First-principles data

According to r²SCAN+rVV10 with HSE06 band edges, CuPd(110) bonded to SnO2(101) has an n-type SBH of 0.16 eV.
At the r²SCAN+rVV10 level, Ni(001) bonded to MoN(10−10) shows a reversible work per unit area to separate the interface into two free surfaces of 3.33 J m⁻², an adhesion work (no more than twice the surface energy of the metal) of 3.33 J m⁻², a contact angle θ of 82 degrees and an equilibrium interfacial distance d_0 of 1.56 Å.
At the r²SCAN+rVV10 level, P-421c Pd4Se(001) on Fm-3m MgS(100) (remark: this method failed a lab check: work of separation) shows a work per unit area to separate the interface into two free surfaces of 1.61 J m⁻².
At the r²SCAN+rVV10 level, the Pnma YCrO3(001)/P31c Si3N4(10-10) interface shows a work per unit area to separate the interface into two free surfaces of 4.35 J m⁻², a minimum interfacial distance of 1.67 Å and an interface dipole potential of -3.48 eV.
At the r²SCAN+rVV10 level, P42/n Nb3Si(100) on I41/a CaWO4(001) shows a minimum interfacial distance of 1.98 Å and an interface dipole potential of -0.20 eV.
According to r²SCAN with HSE06 band edges, a MoSi2/Si(110) Schottky junction, with Ba segregated at the interface (remark: this method failed its lab check) has an n-type SBH of 0.41 eV and a p-type SBH of 0.71 eV.
According to r²SCAN+rVV10 with HSE06 band edges, the NiTe2–WSSe monolayer (S side down) interface (remark: this method failed a lab check: a barrier's change between two contacts, against spectra) has an n-type SBH of 0.655 eV and a p-type SBH of 1.275 eV.
According to r2SCAN meta-GGA, a SrVO3/diamond(111) Schottky junction has an interfacial energy of 2.22 J m⁻².
At the r²SCAN+rVV10 level, the Fm-3m YH2(111)/P42/mnm FeF2(110) interface (remark: this method failed a lab check: work of separation) shows a work per unit area to separate the interface into two free surfaces of 1.68 J m⁻².
According to r²SCAN+rVV10 with HSE06 band edges, R-3 CrBr3(0001) on P-6m2 InSe(0001) has a band offset VBM(CrBr3) − VBM(InSe) of -1.75 eV and a band offset CBM(CrBr3) − CBM(InSe) of 0.15 eV.
At the r²SCAN with HSE06 band edges level, a NiAs2/3C-SiC(001) Schottky junction (remark: this method failed its lab check) shows an n-type SBH of 0.61 eV and a p-type SBH of 1.61 eV.
According to r²SCAN+rVV10, the Pbcn W2C(010)/P21 Te2O5(001) interface has a minimum interfacial distance of 1.96 Å and an interface dipole potential of -1.57 eV.
At the r²SCAN with hybrid band edges level, amorphous Ga0.8Hf0.2O1.37N0.15 on GaN (remark: a learned potential made the glass; this method failed a lab check: barrier for electrons) shows a conduction band offset (Ga0.8Hf0.2O1.37N0.15 relative to GaN) of 0.604 eV.
At the r²SCAN+rVV10 with HSE06 band edges level, R-3m Sr3P2O8(01-12) grown on Ia-3 Lu2O3(110) shows a band offset VBM(Sr3P2O8) − VBM(Lu2O3) of -1.02 eV and a band offset CBM(Sr3P2O8) − CBM(Lu2O3) of 0.80 eV.
At the r2SCAN meta-GGA level, a NiAs/InAs(110) Schottky junction shows an interfacial energy of 0.80 J m⁻².
At the r²SCAN+rVV10 level, Cr(110) bonded to baddeleyite-structured HfO2(−111) (remark: this method failed a lab check: a work of adhesion's change between two substrates) shows a reversible work per unit area to separate the interface into two free surfaces of 2.07 J m⁻², an adhesion work (no more than twice the surface energy of the metal) of 2.07 J m⁻² and a contact angle θ of 110 degrees.
According to r²SCAN+rVV10, the Cmcm ZrTe5(010)/R-3m LiPb(10-11) interface has a work per unit area to separate the interface into two free surfaces of 0.86 J m⁻², a minimum interfacial distance of 2.57 Å and a Φ(ZrTe5) − Φ(LiPb) of 1.74 eV.
At the HSE06 + spin-orbit coupling level, In0.6875Al0.3125As/In0.375Al0.625As on InP(001) shows a band offset CBM(In0.375Al0.625As) − CBM(In0.6875Al0.3125As) of 0.432 eV, a band offset VBM(In0.6875Al0.3125As) − VBM(In0.375Al0.625As) of 0.175 eV, a computed bandgap of In0.6875Al0.3125As of 1.003 eV and a computed bandgap of In0.375Al0.625As of 1.611 eV.
At the r²SCAN+rVV10 with HSE06 band edges level, the Fm-3m Pd(111)/R-3c IrF3(01-12) contact (remark: this method failed a lab check: a barrier's change between two metals on one substrate) shows an n-type SBH of 2.42 eV and a p-type SBH of 0.81 eV.
At the r²SCAN+rVV10 with HSE06 band edges level, P4/mmm BaNb4O6(100) on R-3m RbTmO2(0001) (remark: this method failed a lab check: a barrier's change between two metals on one substrate; 4f levels left out) shows an n-type SBH of 4.37 eV and a p-type SBH of 0.75 eV.
At the r2SCAN meta-GGA level, P in place of Si at the interface of C49-TiSi2(131) on Si(111) (1.3×10¹⁴ per cm²) (remark: an idealized interface; this method failed its lab check) shows a relative energy E_rel on an interior Si lattice site (main interface site taken as zero) of 1.23 eV, an energy at the substitutional site in the sixth Si atomic layer relative to the main interface site of 1.01 eV, an E(Si site, 3rd atomic layer of Si) − E(main interface site) of 0.60 eV, an energy change on moving the impurity from the main interface site to a substitutional site in the first silicon atomic layer of 0.00 eV, a dopant energy at an Si lattice site in layer 1 of C49-TiSi2, with the main interface site as zero of 0.30 eV and a substitutional impurity energy on the Si site in bulk C49-TiSi2, relative to the main interface site of 0.93 eV.
According to r2SCAN meta-GGA, Mo3Si on Si(110), with segregated Zn has an interfacial energy of 1.28 J m⁻².
At the r²SCAN+rVV10 level, Fe(110) bonded to polar orthorhombic hafnia-structured HfO2(100) (remark: this method failed a lab check: a work of adhesion's change between two substrates) shows a reversible work per unit area to separate the interface into two free surfaces of 1.87 J m⁻², an adhesion work (no more than twice the surface energy of the metal) of 1.87 J m⁻² and a contact angle θ of 110 degrees.
According to r²SCAN+rVV10, the I41/amd Mo2N(100)/R-3m B6O(10-11) interface has a minimum interfacial distance of 1.52 Å and an interface dipole potential of -1.56 eV.